DFT results

[DFT (r2SCAN)] BaBiO(BO3) (Pnma): principal EFG component Vzz at the Ba site = -4.77 ×10²¹ V/m², Ba-site field-gradient asymmetry parameter = 0.37, absolute value of the nuclear quadrupole coupling constant of barium = 27.2 MHz, Ba NQR frequency ν_NQR (highest line) = 13.9 MHz, principal EFG component Vzz at the Bi site = -97.2 ×10²¹ V/m², Bi-site field-gradient asymmetry parameter = 0.29
[r²SCAN+U] BaCoNpO6 (P312): principal EFG component Vzz at the Ba site = -16.5 ×10²¹ V/m², Ba-site field-gradient asymmetry parameter = 0.00, absolute value of the nuclear quadrupole coupling constant of barium = 94.0 MHz, Ba NQR frequency ν_NQR (highest line) = 47.0 MHz, principal EFG component Vzz at the Co site = -1.05 ×10²¹ V/m², Co-site field-gradient asymmetry parameter = 0.00
[DFT (r2SCAN)] stannite copper manganese tin sulfide: principal EFG component Vzz at the Cu site = -0.71 ×10²¹ V/m², Cu-site field-gradient asymmetry parameter = 0.03, absolute value of the nuclear quadrupole coupling constant of copper = 3.79 MHz, Cu NQR frequency ν_NQR (highest line) = 1.89 MHz, principal EFG component Vzz at the Mn site = 0.88 ×10²¹ V/m², Mn-site field-gradient asymmetry parameter = 0.02
[r²SCAN+rVV10] Rb2InAlSe4 (Fddd): principal EFG component Vzz at the Se site = -18.4 ×10²¹ V/m², Se-site field-gradient asymmetry parameter = 0.52
[DFT (r2SCAN)] Y4Ni3Cu (Pmm2): principal EFG component Vzz at the Cu site = -4.70 ×10²¹ V/m², Cu-site field-gradient asymmetry parameter = 0.70, absolute value of the nuclear quadrupole coupling constant of copper = 25.0 MHz, Cu NQR frequency ν_NQR (highest line) = 13.5 MHz
[DFT (r2SCAN)] Hf6CoTe2 (P-62m): principal EFG component Vzz at the Co site = 4.36 ×10²¹ V/m², Co-site field-gradient asymmetry parameter = 0.00, absolute value of the nuclear quadrupole coupling constant of cobalt = 44.3 MHz, Co NQR frequency ν_NQR (highest line) = 9.49 MHz, principal EFG component Vzz at the Te site = -9.98 ×10²¹ V/m², Te-site field-gradient asymmetry parameter = 0.00
[DFT (r2SCAN)] scheelite-type barium molybdate(VI) (I41/a): principal EFG component Vzz at the Ba site = -5.86 ×10²¹ V/m², Ba-site field-gradient asymmetry parameter = 0.00, absolute value of the nuclear quadrupole coupling constant of barium = 33.5 MHz, Ba NQR frequency ν_NQR (highest line) = 16.7 MHz, principal EFG component Vzz at the Mo site = 3.71 ×10²¹ V/m², Mo-site field-gradient asymmetry parameter = 0.00
[r²SCAN+U] CoFeP2O7 (P1): principal EFG component Vzz at the Co site = 8.26 ×10²¹ V/m², Co-site field-gradient asymmetry parameter = 0.87, absolute value of the nuclear quadrupole coupling constant of cobalt = 83.8 MHz, Co NQR frequency ν_NQR (highest line) = 16.5 MHz, principal EFG component Vzz at the Fe site = 16.6 ×10²¹ V/m², Fe-site field-gradient asymmetry parameter = 0.51
[DFT (r2SCAN)] RhPd2Sn4 (C2/m): principal EFG component Vzz at the Rh site = 5.01 ×10²¹ V/m², Rh-site field-gradient asymmetry parameter = 0.35, principal EFG component Vzz at the Pd site = 4.45 ×10²¹ V/m², Pd-site field-gradient asymmetry parameter = 0.87, absolute value of the nuclear quadrupole coupling constant of palladium = 71.0 MHz, Pd NQR frequency ν_NQR (highest line) = 19.2 MHz
[DFT (r2SCAN)] Sc2ZrP (Cmcm): principal EFG component Vzz at the Sc site = 0.56 ×10²¹ V/m², Sc-site field-gradient asymmetry parameter = 0.96, absolute value of the nuclear quadrupole coupling constant of scandium = 2.97 MHz, Sc NQR frequency ν_NQR (highest line) = 0.574 MHz, principal EFG component Vzz at the Zr site = -7.90 ×10²¹ V/m², Zr-site field-gradient asymmetry parameter = 0.38
[DFT (r2SCAN)] Sr2CoGaN (P4/mmm): principal EFG component Vzz at the N site = -2.93 ×10²¹ V/m², N-site field-gradient asymmetry parameter = 0.00, absolute value of the nuclear quadrupole coupling constant of nitrogen = 1.45 MHz, N NQR frequency ν_NQR (highest line) = 1.08 MHz
[DFT (r2SCAN)] Hf3MnRh2 (P4/mmm): principal EFG component Vzz at the Mn site = 1.75 ×10²¹ V/m², Mn-site field-gradient asymmetry parameter = 0.00, absolute value of the nuclear quadrupole coupling constant of manganese = 14.0 MHz, Mn NQR frequency ν_NQR (highest line) = 4.19 MHz, principal EFG component Vzz at the Rh site = -3.74 ×10²¹ V/m², Rh-site field-gradient asymmetry parameter = 0.00
[r²SCAN+rVV10] Sn4As3Se (C2/m): principal EFG component Vzz at the Se site = -2.67 ×10²¹ V/m², Se-site field-gradient asymmetry parameter = 0.48
[r²SCAN+rVV10] ZnV2O2F8 (P-1): principal EFG component Vzz at the Zn site = -0.92 ×10²¹ V/m², Zn-site field-gradient asymmetry parameter = 0.44, absolute value of the nuclear quadrupole coupling constant of zinc = 2.71 MHz, Zn NQR frequency ν_NQR (highest line) = 0.784 MHz, principal EFG component Vzz at the V site = -2.68 ×10²¹ V/m², V-site field-gradient asymmetry parameter = 0.74
[r²SCAN+rVV10] Cs2RbIrCl6 (Fm-3m): principal EFG component Vzz at the Cs site = 0.00 ×10²¹ V/m², principal EFG component Vzz at the Rb site = 0.00 ×10²¹ V/m², principal EFG component Vzz at the Ir site = 0.00 ×10²¹ V/m², principal EFG component Vzz at the Cl site = 18.3 ×10²¹ V/m², Cl-site field-gradient asymmetry parameter = 0.00, absolute value of the nuclear quadrupole coupling constant of chlorine = 36.2 MHz
[r²SCAN+rVV10] NaBaP (P-62m): principal EFG component Vzz at the Na site = -0.53 ×10²¹ V/m², Na-site field-gradient asymmetry parameter = 0.33, absolute value of the nuclear quadrupole coupling constant of sodium = 1.33 MHz, Na NQR frequency ν_NQR (highest line) = 0.675 MHz, principal EFG component Vzz at the Ba site = 11.9 ×10²¹ V/m², Ba-site field-gradient asymmetry parameter = 0.07